Calculated properties

| compound | space group | case | theory | remark | result |
|---|---|---|---|---|---|
| adsorbed Co monomer on Ir(111) stretched biaxially by 3% | - | - | DFT (PBEsol) | the same calculation in r2SCAN+rVV10 missed its lab check on metal adatoms | adatom binding energy relative to the free atom (negative = bound) -4.992 eV |
| amorphous InGaZnO4 quenched at 3 K/ps | - | Zn atom (bonded to 4 O; 2.87 Å from the defect) at an O vacancy (charge +2; the missing O was bonded to 1 Ga and 2 Zn; nearest metals Zn at 2.1 Å, Ga at 2.1 Å, Zn at 2.9 Å, In at 2.9 Å and Ga at 3.1 Å) | HSE06 on r2SCAN geometries | such values missed their lab check; a learned potential made the glass; includes a lasting rearrangement of the glass | QCC C_Q for Zn-67 33.1 MHz |
| W | Im-3m, No. 229 | ordered Nb-for-W substitution (1 per 16 W sites), neutral W15Nb supercell, space group Pm-3m, uniaxial tension along [100], transverse stresses relaxed | r2SCAN meta-GGA | - | length of the most stretched W–W bond at 12.5% tensile strain 3.616 angstrom; length of the most stretched W–W bond at 15% tensile strain 3.720 angstrom; length of the most stretched W–W bond at 17.5% tensile strain 3.836 angstrom; length of the most stretched W–W bond at 18.8% tensile strain 3.899 angstrom; length of the most stretched W–W bond at 20% tensile strain 3.964 angstrom |
| amorphous In-Ga-Zn oxide (In:Ga:Zn = 2:1:1) | - | Zn atom (bonded to 6 O; 3.62 Å from the defect) at an O vacancy holding one H (charge -1; as H on metal; the missing O was bonded to 1 In and 2 Ga; nearest metals Ga at 1.9 Å, Ga at 2.0 Å, In at 2.3 Å, In at 3.0 Å and Zn at 3.5 Å) | HSE06 on r2SCAN geometries | such values missed their lab check; a learned potential made the glass; it may ionize in a larger cell; metals trap two of the electrons, and in HSE06 such forms are almost never as stable as charge +1 | QCC C_Q for Zn-67 9.0 MHz |
| a-In-Zn-O (cation ratio In:Zn = 5:1) | - | O atom (bonded to 3 In and 1 Zn; 3.58 Å from the defect) at an O vacancy (charge +2; the missing O was bonded to 3 In; nearest metals In at 1.9 Å, In at 2.1 Å, In at 3.0 Å, In at 3.6 Å and In at 3.7 Å) | r2SCAN meta-GGA | not checked against measurements; a learned potential made the glass; includes a lasting rearrangement of the glass; without the cell's charged background, about 0.2 eV higher per unit of positive charge; with the core hole its sign may differ | O 1s binding energy shift in the initial-state approximation, relative to the O mean in the pristine film 0.34 eV; initial-state chemical shift of the O 1s XPS binding energy from the same atom's defect-free value -0.01 eV |
| a-In-Ga-O (cation ratio In:Ga = 1:5) | - | O atom (neighbours Ga at 1.84 Å (which has 4 O), Ga at 1.84 Å (4 O), In at 2.26 Å (6 O)), non-defective cell, melt-quench realization 3, spectrum broadened by 1 eV, photon energies calibrated using the experimental ZnO peak | LAK with a full core hole on r2SCAN geometries | such values missed their lab check; a learned potential made the glass | oxygen K-edge photoabsorption onset (defined by σ reaching 0.25 Mb) 532.51 eV; centre of gravity of the oxygen K-edge X-ray absorption spectrum over 528–548 eV 538.32 eV; O K-edge NEXAFS peak position (1st of 2) 534.3 eV; O K-edge XAS peak position (peak 2 of 2) 539.3 eV |
| antipolar orthorhombic (Pbca) HfO2 with Y on 12.5% of the cation sites and compensating vacancies on 3.12% of the O sites | - | clamped to the polar phase's (111) plane at -2% biaxial strain, in its own lowest orientation, one quasi-random Hf28Y4O62 cell | HSE06 on r2SCAN+rVV10 geometries | not checked against measurements | energy difference from the polar Pca2_1 film, E − E_film(Pca2_1) 5.7 meV per formula unit |
| α-AlF3(11-20) | - | top Al atom (originally bonded to 5 F) carrying 2 HCOO (the surface has 2 F fewer), periodic surface cell, 1.39 nm² in area | r2SCAN+rVV10 | - | atomic charge of Al from Bader analysis 2.65 e; Σq_Bader over the ligands -1.71 e; outward relaxation of the Al atom 0.09 angstrom; shortest bond distance from the Al atom to the surface 1.82 angstrom; number of surface bonds retained by the Al atom 4 |